## a Si dangling bond (backed by two Si and one Ge) near the interface of HfO2/SiO2 on Si0.75Ge0.25(001) strained to Si, 0.4 Å into the Si0.75Ge0.25 from interface 1, the upper (001) face of Si0.75Ge0.25 against SiO2, total charge -1, reaction: Si-H + H in a bond of the channel → bare Si + H2
HISS results
remark: one path at one site in one model; the bonds that change differ from those named; the same calculation in HSE06 missed its lab check
energy of the initial state relative to the neutral dangling bond alone, H2 in the gas and an electron at the conduction edge of Si0.75Ge0.25: -0.41 eV
energy of the transition state relative to the neutral dangling bond alone, H2 in the gas and an electron at the conduction edge of Si0.75Ge0.25: 0.86 eV
energy of the final state relative to the neutral dangling bond alone, H2 in the gas and an electron at the conduction edge of Si0.75Ge0.25: -0.58 eV